{"compound": "Mg2CuAlSe4", "space_group": "I-42m", "system": "+3% biaxial strain in the (100) plane", "method": "PBEsol+D3", "remark": "without LO-TO splitting", "highest-frequency Γ mode without LO–TO splitting [cm-1]": 360}
{"compound": "TiRhCuAl", "space_group": "No. 216", "method": "HSE06", "second-order elastic constant C44 [GPa]": 93.66, "isotropic Poisson ratio (VRH)": 0.347, "aggregate compressional wave velocity VP [km/s]": 5.943, "aggregate shear-wave velocity VS [km/s]": 2.875, "Debye temperature derived from elastic moduli [K]": 400.9}
{"compound": "HfV2WN4", "space_group": "No. 25", "method": "HSEsol", "calculated VBM–CBM gap [eV]": 0.0}
{"compound": "PbCd3S2Te2", "space_group": "No. 156", "system": "cell parameters taken from HgCd3S2Te2", "method": "HSE06", "calculated Eg^dir [eV]": 1.462}
{"compound": "CuGaAl", "space_group": "No. 129", "method": "PET-MAD-S 1.6 (machine-learned potential)", "atomic volume [A^3/atom]": 16}
{"compound": "YScZn4", "space_group": "No. 12", "method": "PBEsol", "density of states N(E) averaged over approximately EF ± 0.2 eV [states/eV per atom]": 0.699, "polycrystalline shear modulus in the Voigt-Reuss-Hill approximation [GPa]": 35.52, "E_Hill [GPa]": 92.23, "isotropic Poisson ratio (VRH)": 0.298, "aggregate compressional wave velocity VP [km/s]": 4.456, "aggregate shear-wave velocity VS [km/s]": 2.389}
{"compound": "GaAlP2", "space_group": "No. 115", "system": "under 6 GPa pressure", "method": "PBEsol+D3(BJ)", "atomic volume [A^3/atom]": 19}
{"compound": "AgCu", "space_group": "Pm-3m", "system": "on the lattice of PdCu", "method": "r2SCAN", "calculated VBM–CBM gap [eV]": 0.0}
{"compound": "SrAgZn2Al", "space_group": "No. 44", "method": "MACE-MPA-0 (machine-learned potential)", "remark": "without LO-TO splitting", "highest-frequency Γ mode without LO–TO splitting [cm-1]": 209}
{"compound": "Al2ZrO5", "space_group": "No. 63", "method": "r2SCAN+D3(BJ)", "formation energy [eV/atom]": -3.4}
{"compound": "Mg2Al3InO8", "space_group": "No. 8", "method": "MACE-MPA-0 (machine-learned potential)", "formation energy [eV/atom]": -2.7}
{"compound": "Cd7Se3Te4", "space_group": "No. 160", "system": "cell parameters taken from Hg7Se3Te4", "method": "HSE06", "calculated VBM–CBM gap [eV]": 1.0}